DFT results

the (0001) Ni2MnBa2 surface (space group P-3m1) was studied in r2SCAN+rVV10, where its work function equals 2.65 eV. the (001) Os2Re2ZrY surface (space group C2/m) was studied in DFT-r2SCAN, where its work function equals 2.57 eV.